DFT results

## In4GaSb5 (I-4), neutral In-on-Sb antisite (next to 4 In), 30-atom cell, from the pure elements
PBE results
E_f: 1.41 eV

## L21 Ru₂FeSn, neutral Ru vacancy, 32-atom supercell, referenced to the pure elements
PBEsol results
E_f: 0.50 eV

## alpha-Na₂MgPb, neutral Na vacancy, 32-atom supercell, referenced to the pure elements
r2SCAN results
E_f: 0.78 eV

## TaPt₃S₂Se₆ (Pm), neutral Pt vacancy (next to 2 S and 4 Se), 36-atom supercell, referenced to the pure elements
optB88-vdW results
remark: doubtful: it includes the strain energy of another functional's geometry
E_f: 2.44 eV

## TaWMoP₃ (P3m1), neutral H interstitial, 24-atom supercell, referenced to the pure elements
optB88-vdW results
remark: doubtful: it includes the strain energy of another functional's geometry
E_f: 0.28 eV

## Ge₃Si₃N₈ (R3̄m), neutral Ge vacancy (4-fold site), 28-atom supercell, referenced to the pure elements
PET-OMat-S (machine-learned potential) results
E_f: 7.72 eV

## delta-molybdenum mononitride (P6₃mc), neutral N vacancy (site 2 of 2), 32-atom simulation cell, Mo-rich chemical potentials
PET-MAD-S 1.6 (machine-learned potential) results
E_f: 1.14 eV

## Zn2SSe (P3m1), neutral Se vacancy (site 2 of 3), 36-atom cell, from the pure elements
PET-OMAD-S (machine-learned potential) results
E_f: 3.42 eV

## beta-trigermanium tetranitride (P6₃/m), neutral N vacancy (site 2 of 2), 28-atom simulation cell, Ge-rich chemical potentials
PET-OMat-S (machine-learned potential) results
E_f: 2.17 eV

## RuCoAl₁₂ (Amm2), neutral Al vacancy (next to 9 Al and 2 Ru), 28-atom supercell, referenced to the pure elements
PBEsol results
remark: doubtful: it includes the strain energy of another functional's geometry
E_f: 1.19 eV

## ThCr2Si2-type LaCo₂P₂, neutral La vacancy, 25-atom supercell, referenced to the pure elements
PBEsol results
E_f: 3.86 eV

## NaBiSSe (R3m), neutral Bi vacancy, 28-atom supercell, referenced to the pure elements
PBEsol results
E_f: 4.27 eV

## In4PAs3 (Cmm2), neutral In interstitial, 32-atom cell, from the pure elements
r2SCAN+D3(BJ) results
remark: doubtful: it includes the strain energy of another functional's geometry
E_f: 2.46 eV

## Hf₃Ge₂ (P4/mbm), neutral Hf vacancy (6-fold site), 30-atom simulation cell, Ge-rich chemical potentials
r2SCAN results
remark: doubtful: it includes the strain energy of another functional's geometry
E_f: 2.02 eV

## MgInAlO₄ (Imma), neutral Mg vacancy, 28-atom supercell, referenced to the pure elements
r2SCAN results
E_f: 8.99 eV

## W3Ag (Pm-3m), neutral W-on-Ag antisite, 32-atom cell, W-rich
PET-MAD-S 1.6 (machine-learned potential) results
E_f: 2.50 eV

## SnPtS₃Se (Ima2), neutral S-on-Pt antisite, 24-atom supercell, referenced to the pure elements
revTPSS results
remark: doubtful: it includes the strain energy of another functional's geometry
E_f: 2.68 eV

## Ru₂Al₃ (I4/mmm), neutral Al vacancy (next to 9 Al and 5 Ru), 45-atom simulation cell, Ru-rich chemical potentials
SevenNet-l3i5 (machine-learned potential) results
E_f: 1.11 eV

## Bi₂RuFeO₆ (R3), neutral Li interstitial, 30-atom supercell, referenced to the pure elements
PBE results
remark: not the ground state
E_f: -0.59 eV

## aluminum(III) oxide (Al₂O₃) (R3̄), neutral Al vacancy (site 1 of 3), 40-atom simulation cell, Al-rich chemical potentials
r2SCAN results
E_f: 13.28 eV

## BaPbSn2O6 (Amm2), neutral O vacancy (2-fold site), 30-atom cell, from the pure elements
revPBE+D3(BJ) results
remark: doubtful: it includes the strain energy of another functional's geometry
E_f: 3.21 eV

## TiMoN₂ (P3̄m1), neutral B interstitial, 36-atom supercell, referenced to the pure elements
PBEsol results
E_f: 2.19 eV

## wurtzite zinc telluride (P6₃mc), neutral Te vacancy, 36-atom simulation cell, Zn-rich chemical potentials
PBE+D3 results
remark: doubtful: it includes the strain energy of another functional's geometry
E_f: 2.61 eV

## CdZn6O7 (C2/m), neutral Zn vacancy (site 2 of 3), 42-atom cell, from the pure elements
PBE results
E_f: 3.73 eV